Computed values

| compound | case | method | largest H-B-O angle [degrees] |
|---|---|---|---|
| gaseous BH3(OMe2)⁺ | doublet, cation of: (dimethyl ether)trihydridoboron | ωB97X-D3(BJ) | 117 |